Calculated properties

compound, space group, case, theory, result
monoclinic CuGeSiP3, Cm, -, r2SCAN, lattice constant a 12.36 Å; lattice constant b 3.731 Å; lattice constant c 5.319 Å; density 3.854 g/cm³; mean distance to the nearest neighbour 2.249 Å; β of the conventional cell 115.4 °
rhombohedral Nb2Mn3Ge, R-3m, -, r2SCAN, lattice constant a 4.935 Å; lattice constant c 12.09 Å
cubic ZrRh2Cu, Fm-3m, -, r2SCAN, lattice constant a 6.216 Å
monoclinic Ni3Zn2B, C2/m, "phosphorus replacing boron (P_B), 1 out of 6", r2SCAN, lattice constant a 16.84 Å; lattice constant b 2.642 Å; lattice constant c 6.149 Å; mean distance from the doped site to its 7 nearest neighbours 2.162 Å; change in volume per atom 2.128 %